LAK predicts that N replacing O in amorphous Al2O3 between molybdenum (110) electrodes (3-fold Al-coordinated site in a-Al2O3, 9.0 Å from the electrode's outermost plane at interface 1, 8.9×10¹³ cm⁻²) (remark: one site in one model; the defect moves or rebonds away from this site; includes a wider rearrangement of the stack; not checked against measurements) has a formation energy at the Fermi energy of the electrode, using N2 and O2 molecules as chemical potential references of 3.36 eV. HSE06 gives an O vacancy in a stack of monoclinic HfO2(010) sandwiched between TiN(001) electrodes (in m-HfO2, 9.4 Å from the outermost atomic plane of the electrode at interface 2, coordinated by 4 Hf, 9.4×10¹³ cm⁻²) (remark: one site in one model; not checked against measurements) a defect formation energy for electrons exchanged with the electrode Fermi level, with respect to O2 molecules of 6.51 eV, a ΔE_scav for this O taking an inner N site of the electrode, with the N displaced towards or into the interface, negative if favorable of 6.88 eV, a scavenging energy for moving this site's O into an existing N vacancy in the electrode (negative = favourable) of 2.50 eV and an energy cost of taking O from this site to the nearer interface (negative = energy gain) of 0.72 eV. LAK gives magnesium on zirconium's site in a stack of monoclinic ZrO2(010) sandwiched between TiN(001) electrodes with 5.5 more oxygen atoms per nm² (in m-ZrO2, 3.2 Å from the outermost atomic plane of the electrode at interface 1, coordinated by 7 O, 9.2×10¹³ cm⁻²) (remark: one site in one model; not checked against measurements) a formation energy at the electrode's Fermi level (against hcp Mg and hcp Zr) of 2.14 eV. LAK gives N_O in orthorhombic Hf0.5Zr0.5O2 between TiN(111) electrodes with 5.6 extra O per nm² (distance to the outermost electrode plane 1.3 Å, interface 2, neighbours: 3 Ti, 1 Zr, sheet density 6.3×10¹³ cm⁻²) (remark: one site in one model; not checked against measurements) a formation energy at the Fermi energy of the electrode, using N2 and O2 molecules as chemical potential references of 2.27 eV. LAK gives interstitial N in a stack of monoclinic HfO2(010) between Mo(110) electrodes with 5.6 more O per nm² (interface 1, 1.2 Å from the electrode's surface plane, 9.4×10¹³ /cm²) (remark: one site in one model; includes another atom's leaving its site; not checked against measurements) a defect formation energy for electrons exchanged with the electrode Fermi level, with respect to N2 molecules of -1.62 eV. r2SCAN predicts that Mg_Hf in the Ti3AlC(001)–m-HfO2(001)–Ti3AlC(001) capacitor stack (2.9 Å from the outermost electrode plane at interface 1, site bonded to 6 O, 7.5×10¹³ cm⁻²) (remark: one site in one model; far spins add noise; not checked against measurements) has a formation energy at the electrode's Fermi level (against hcp Mg and hcp Hf) of 0.42 eV. r2SCAN gives substitutional Mg_Si in the a-SiO2-based stack between Mo(110) electrodes, O excess 1.8 nm⁻² (4-fold O-coordinated site in a-SiO2, 3.2 Å from the electrode's outermost plane at interface 1, 8.9×10¹³ cm⁻²) (remark: one site in one model; includes another atom's leaving its site; includes a wider rearrangement of the stack; not checked against measurements) a formation energy at the electrode's Fermi level (against hcp Mg and Si) of -2.25 eV. LAK predicts that the N site occupied by O in a stack of amorphous HfO2 between two TaN(001) contacts with an extra 4.8 O per nm² (distance to the outermost electrode plane 0.9 Å, interface 1, neighbours: 1 Hf, 5 Ta, sheet density 8.0×10¹³ cm⁻²) (remark: one site in one model; not checked against measurements) has a formation energy at the Fermi energy of the electrode, using O2 and N2 molecules as chemical potential references of -1.86 eV.